| Formula | Symmetry | Theory | Result |
|---|---|---|---|
| OsOBr2 | Immm | vdW-DF3-opt2 | volume 20.7 Å³/atom |
| Ag2HgSiS4 | I-42m | DFT-HSE06 | calculated smallest direct gap 1.695 eV |